First-principles data

formula & case & method & remark & result \\
\hline
amorphous form of Ga2O3 & O atom (bonded to 3 Ga; 2.80 Å from the defect) at an O vacancy (charge +2; the missing O was bonded to 3 Ga; nearest metals Ga at 2.1 Å, Ga at 2.2 Å, Ga at 3.0 Å, Ga at 3.1 Å and Ga at 3.3 Å) & HSE06 on r²SCAN geometries & such values missed their lab check; a learned potential made the glass & C_Q(¹⁷O) 6.72 MHz \\
a-Ga-Zn-O (cation ratio Ga:Zn = 2:1) & O atom (bonded to 2 Ga and 1 Zn at 1.83 to 1.98 Å) (the higher in coupling of 2 such), defect-free, quenched sample 8 & r²SCAN with semicore states & such values missed their lab check; a learned potential made the glass & C_Q(¹⁷O) 5.49 MHz \\
amorphous In-Ga-Zn-O (In:Ga:Zn = 2:3:1) & O atom (neighbours Ga at 1.84 Å (which has 4 O), Ga at 1.86 Å (4 O), In at 2.14 Å (5 O); 2.4 Å from the defect) at interstitial H (charge -1; as H on metal; nearest metals Ga at 1.9 Å, In at 1.9 Å, Ga at 3.0 Å, Ga at 3.2 Å and Ga at 3.3 Å) & LAK on r²SCAN geometries & such values missed their lab check; a learned potential made the glass; usually not the lowest form at this charge & C_Q(¹⁷O) 5.24 MHz; quadrupole asymmetry parameter η 0.43 \\
a-In-Zn-O (cation ratio In:Zn = 1:1) & O atom (bonded to 2 In and 1 Zn; 3.93 Å from the defect) at an O vacancy with one H 2.3 Å away (charge -1; as H on metal; the missing O was bonded to 1 In and 3 Zn; the metals nearest to the vacant site are In at 1.5 Å, Zn at 1.7 Å, Zn at 1.9 Å, Zn at 2.4 Å and Zn at 3.4 Å) & HSE06 on r²SCAN geometries & such values missed their lab check; a learned potential made the glass; it may ionize in a larger cell; metals trap two of the electrons, and in HSE06 such forms are almost never as stable as charge +1 & C_Q(¹⁷O) -4.04 MHz \\